* H–Si(100)(2×1) with one Si–H bond per dimer atom, surface Si atom (bonded to H and 3 Si, and to Ni of the adsorbate; 0.2 Å below the adsorbate-free surface's top heavy atom) beside the adsorbed product of the step Si-H* + Ni(iPr-amd)2 → Si-Ni(iPr-amd)* + HiPr-amd (iPr-amd = N,N'-diisopropylacetamidinato), 0.85 nm⁻² coverage: r2SCAN ΔSCF on r2SCAN+rVV10 geometries (remark: its lab check passed, but had no case like this; the product may have lower forms) EB(Si 2p3/2) (adsorbate-free surface E_vac = 0, calibrated to one experimental line) 104.07 eV, ΔBE(Si 2p3/2) vs. the substrate peak 0.22 eV, initial-state term of ΔEB(Si 2p3/2) relative to the substrate line 0.10 eV, relaxation contribution to the Si 2p3/2 chemical shift with respect to the substrate peak 0.12 eV
* bare (110)-oriented tungsten surface, Si atom (in ClSi; bonded to Cl, and to 4 W of the surface) of reacted SiCl2 (split into ClSi (on W) and Cl (on W)), 0.88 nm⁻² coverage: PBEsol ΔSCF on r2SCAN+rVV10 geometries (remark: its lab check passed, but had no case like this; other products may be lower) EB(Si 2p3/2) (EF = 0, calibrated to one experimental line) 99.47 eV
* clean Cu2O(111) surface, Si atom (in C3H9Si; bonded to 3 C, and to O of the surface) of reacted SiMe3Cl (split into C3H9Si (on Cu and O) and Cl (on Cu)), 0.81 nm⁻² coverage: r2SCAN ΔSCF on r2SCAN+rVV10 geometries (remark: its lab check passed, but had no case like this; another termination may be more stable; the surface is metastable, as it has a lower form; includes a rearrangement of the slab; other products may be lower) EB(Si 2p3/2) (adsorbate-free surface E_vac = 0, calibrated to one experimental line) 106.29 eV
* clean NiSi(010) surface (indexed in Pnma with b as the shortest axis), surface Si atom (bonded to 4 Ni and Si, and to C and Ni of the adsorbate; level with the adsorbate-free surface's top heavy atom) beside intact adsorbed Ni(CO)4, 0.89 nm⁻² coverage: RPBE ΔSCF on r2SCAN+rVV10 geometries (remark: its lab check passed, but had no case like this; the thin slab distorts; the surface is metastable, as it has a lower form; partly dissociated, with a bond stretched by over 18%; at best metastable, as a reacted form is lower) EB(Si 2p3/2) (EF = 0, calibrated to one experimental line) 99.85 eV, ΔBE(Si 2p3/2) vs. the substrate peak 0.17 eV
* clean β-Si3N4(0001) slab, surface Si atom (bonded to 3 N, and to Cl of the adsorbate; 0.3 Å below the adsorbate-free surface's top heavy atom; Si-N 1.60 to 1.77 Å, Si-adsorbate Cl 2.19 Å) beside intact adsorbed Si2Cl6, 0.67 nm⁻² coverage: HSE06 ΔSCF on r2SCAN+rVV10 geometries (remark: its lab check passed, but had no case like this; the surface is metastable, as it has a lower form; partly dissociated, with a bond stretched by over 18%; at best metastable, as a reacted form is lower) EB(Si 2p3/2) (adsorbate-free surface E_vac = 0, calibrated to one experimental line) 106.97 eV, ΔBE(Si 2p3/2) vs. the substrate peak 0.15 eV
* bare wurtzite ZnO(10-10), Si atom (in C4H13N2Si; bonded to H and 2 N, and to O of the surface) of the adsorbed product of the step SiH(NMe2)3 → SiH(NMe2)2* + NMe2*, coverage 0.75 per nm²: HSE06 ΔSCF on r2SCAN+rVV10 geometries (remark: its lab check passed, but had no case like this; the product may have lower forms) EB(Si 2p3/2) (adsorbate-free surface E_vac = 0, calibrated to one experimental line) 107.30 eV
* clean (001) face of TiSi2 in the C54 structure, surface Si atom (bonded to Si and 4 Ti, and to W of the adsorbate; level with the adsorbate-free surface's top heavy atom) beside intact adsorbed W(NtBu)2(NMe2)2, 0.64 nm⁻² coverage: r2SCAN ΔSCF on r2SCAN+rVV10 geometries (remark: its lab check passed, but had no case like this; the thin slab distorts; the surface is metastable, as it has a lower form; partly dissociated, with a bond stretched by over 18%; a bond of the surface opens) EB(Si 2p3/2) (EF = 0, calibrated to one experimental line) 98.99 eV, ΔBE(Si 2p3/2) vs. the substrate peak 0.02 eV, initial-state term of ΔEB(Si 2p3/2) relative to the substrate line 0.05 eV, relaxation contribution to the Si 2p3/2 chemical shift with respect to the substrate peak -0.03 eV
* bare (111)-oriented rhodium surface, Si atom (bonded to C and 3 Cl) of intact adsorbed SiMeCl3, 1.01 nm⁻² coverage: PBEsol ΔSCF on r2SCAN+rVV10 geometries (remark: its lab check passed, but had no case like this; at best metastable, as a reacted form is lower) EB(Si 2p3/2) (EF = 0, calibrated to one experimental line) 102.56 eV